Crystal & Symmetry & Theory & Result \\
\hline
Au$_2$PtHf & No. 59 & r2SCAN meta-GGA & interband ε2 (3 eV) 19; interband ε2 (5 eV) 12 \\
Hf$_3$C$_2$As & No. 194 & r2SCAN meta-GGA & interband ε2 (3 eV) 11; interband ε2 (5 eV) 9.0 \\
Al$_3$CoY & No. 62 & r2SCAN meta-GGA & interband ε2 (3 eV) 15; interband ε2 (5 eV) 9.4 \\
Y2RhPt3Ga4 & P-4m2 & r2SCAN meta-GGA & interband ε2 (0.5 eV) 63; interband ε2 (0.75 eV) 51; interband ε2 (1 eV) 38; interband ε2 (1.25 eV) 27; interband ε2 (1.5 eV) 18; interband ε2 (2 eV) 15 \\
Y3ZrNi8 & R3m & r2SCAN meta-GGA & interband ε2 (0.5 eV) 65; interband ε2 (0.75 eV) 86; interband ε2 (1 eV) 49; interband ε2 (1.25 eV) 37; interband ε2 (1.5 eV) 37; interband ε2 (2 eV) 25 \\
Al$_2$Cu$_5$Ni & No. 123 & r2SCAN meta-GGA & interband ε2 (0.5 eV) 84; interband ε2 (0.75 eV) 27; interband ε2 (1 eV) 11; interband ε2 (1.25 eV) 11; interband ε2 (1.5 eV) 16; interband ε2 (2 eV) 9.5 \\
Cu$_3$Ca$_2$Si & No. 194 & r2SCAN meta-GGA & interband ε2 (3 eV) 10; interband ε2 (5 eV) 5.9 \\
VNb & No. 221 & r2SCAN meta-GGA & interband ε2 (0.5 eV) 73; interband ε2 (0.75 eV) 58; interband ε2 (1 eV) 30; interband ε2 (1.25 eV) 22; interband ε2 (1.5 eV) 22; interband ε2 (2 eV) 22 \\
IrRhGe$_2$ & No. 31 & r2SCAN meta-GGA & interband ε2 (3 eV) 13; interband ε2 (5 eV) 12 \\
GaCuY & No. 12 & r2SCAN meta-GGA & interband ε2 (0.5 eV) 52; interband ε2 (0.75 eV) 44; interband ε2 (1 eV) 31; interband ε2 (1.25 eV) 28; interband ε2 (1.5 eV) 24; interband ε2 (2 eV) 13 \\
Sn$_2$GaIn$_8$ & No. 71 & r2SCAN meta-GGA & interband ε2 (3 eV) 6.4; interband ε2 (5 eV) 1.3 \\
ScAgSbS$_4$ & No. 74 & r2SCAN meta-GGA & interband ε2 (0.5 eV) 1.5; interband ε2 (0.75 eV) 1.1; interband ε2 (1 eV) 1.8; interband ε2 (1.25 eV) 1.9; interband ε2 (1.5 eV) 1.7; interband ε2 (2 eV) 1.6 \\
SnGa$_2$Mg$_3$ & No. 123 & r2SCAN meta-GGA & interband ε2 (0.5 eV) 53; interband ε2 (0.75 eV) 58; interband ε2 (1 eV) 22; interband ε2 (1.25 eV) 9.3; interband ε2 (1.5 eV) 4.9; interband ε2 (2 eV) 18 \\
AuIr$_{2}$Te$_{4}$ & Fd$\bar{3}$m & r2SCAN+rVV10 & interband ε2 (0.5 eV) 8.8; interband ε2 (0.75 eV) 14; interband ε2 (1 eV) 20; interband ε2 (1.25 eV) 13; interband ε2 (1.5 eV) 8.7; interband ε2 (2 eV) 16 \\
Sc$_4$C$_2$SbTe & No. 187 & r2SCAN meta-GGA & interband ε2 (3 eV) 8.2; interband ε2 (5 eV) 7.8 \\
elemental ruthenium (Ru) & No. 194 & r2SCAN meta-GGA & interband ε2 (3 eV) 28; interband ε2 (5 eV) 5.9 \\
ZrPaBa$_2$O$_6$ & No. 123 & r2SCAN meta-GGA & interband ε2 (3 eV) 0.31; interband ε2 (5 eV) 0.37 \\
IrNiZrSc & No. 216 & r2SCAN meta-GGA & interband ε2 (0.5 eV) 81; interband ε2 (0.75 eV) 63; interband ε2 (1 eV) 36; interband ε2 (1.25 eV) 23; interband ε2 (1.5 eV) 16; interband ε2 (2 eV) 11 \\
Pd$_2$Ca$_3$Ge$_3$ & No. 63 & r2SCAN meta-GGA & interband ε2 (0.5 eV) 42; interband ε2 (0.75 eV) 30; interband ε2 (1 eV) 30; interband ε2 (1.25 eV) 17; interband ε2 (1.5 eV) 11; interband ε2 (2 eV) 14 \\
VFr$_2$I$_6$ & No. 166 & r2SCAN+U+rVV10 & interband ε2 (3 eV) 1.8; interband ε2 (5 eV) 1.0 \\
PrCo2Ge2 & I4/mmm & r2SCAN meta-GGA & interband ε2 (3 eV) 10; interband ε2 (5 eV) 10 \\
elemental antimony (Sb) & No. 51 & r2SCAN+rVV10 & interband ε2 (3 eV) 5.8; interband ε2 (5 eV) 2.5 \\
InCuZr & No. 63 & r2SCAN meta-GGA & interband ε2 (3 eV) 17; interband ε2 (5 eV) 11 \\
BiAu$_4$Mg$_5$ & No. 123 & r2SCAN meta-GGA & interband ε2 (0.5 eV) 135; interband ε2 (0.75 eV) 62; interband ε2 (1 eV) 32; interband ε2 (1.25 eV) 27; interband ε2 (1.5 eV) 25; interband ε2 (2 eV) 12 \\
Sn$_2$Li$_3$ & No. 11 & r2SCAN meta-GGA & interband ε2 (0.5 eV) 24; interband ε2 (0.75 eV) 30; interband ε2 (1 eV) 27; interband ε2 (1.25 eV) 19; interband ε2 (1.5 eV) 22; interband ε2 (2 eV) 18 \\
Ag$_3$RuY$_4$ & No. 123 & r2SCAN meta-GGA & interband ε2 (0.5 eV) 58; interband ε2 (0.75 eV) 34; interband ε2 (1 eV) 22; interband ε2 (1.25 eV) 15; interband ε2 (1.5 eV) 12; interband ε2 (2 eV) 12 \\
RhPt2B & Pmmn & r2SCAN meta-GGA & interband ε2 (3 eV) 11; interband ε2 (5 eV) 7.1 \\
AlGaSr$_3$Ge$_2$ & No. 44 & r2SCAN meta-GGA & interband ε2 (3 eV) 12; interband ε2 (5 eV) 6.0 \\
Pt$_2$Ca$_5$Ge & No. 140 & r2SCAN meta-GGA & interband ε2 (3 eV) 7.4; interband ε2 (5 eV) 5.3 \\
PtNb$_6$Ta & No. 38 & r2SCAN meta-GGA & interband ε2 (0.5 eV) 129; interband ε2 (0.75 eV) 105; interband ε2 (1 eV) 86; interband ε2 (1.25 eV) 57; interband ε2 (1.5 eV) 40; interband ε2 (2 eV) 26 \\
Sr2In3 & Cmce & r2SCAN meta-GGA & interband ε2 (3 eV) 8.4; interband ε2 (5 eV) 4.1 \\
HfZrC & C2/m & r2SCAN meta-GGA & interband ε2 (0.5 eV) 27; interband ε2 (0.75 eV) 28; interband ε2 (1 eV) 27; interband ε2 (1.25 eV) 24; interband ε2 (1.5 eV) 19; interband ε2 (2 eV) 13 \\